Computed values

GGA-PBEsol predicts that the (11-20) surface of Hf2PdNi3Al2 (space group P3m1) (10.2 Å film) has a vacuum work function of 4.49 eV.

r²SCAN+D3(BJ)-ATM+SOC predicts that InPdRhY (space group F-43m) has an atomic volume of 18.4 Å³ per atom.

r²SCAN predicts that a (100)-oriented ZrNiP2 surface (space group P4/nmm) (3.6 Å film) has a calculated bandgap of 0.00 eV.

HSE predicts that a neutral Sr vacancy (V_Sr) in Ru2SrNaO6 (space group Pmc21) (40-atom cell) (remark: doubtful) has a density of states within about 0.4 eV of the Fermi energy of 0.075 states/eV per atom, a spin polarization ratio near the Fermi energy of -99.77 % and a net spin magnetization integrated over the cell of 22 Bohr magnetons.

HISS gives neutral Au on the Ag site (Au_Ag) in AgAu2 (space group Pnma) (24-atom cell) a density of states within about 0.4 eV of the Fermi energy of 0.206 states/eV per atom.

HSE predicts that a two-dimensional structure of ZrSn2F8 (space group C2/m) (1 layer) (remark: doubtful: it includes the strain energy of another functional's geometry) has an enthalpy of formation of -3.03 eV/atom.

GGA-PBEsol gives a (11-20)-oriented ordered Ba0.5Ca0.5AuAs surface (space group P-3m1) (4.5 Å film) an EA of 3.00 eV.

HSE predicts that the (10-10) surface of Ta2AlC MAX phase (space group P63/mmc) (8.0 Å film) (remark: doubtful: it includes the strain energy of another functional's geometry) has a surface formation energy of 3.22 J/m².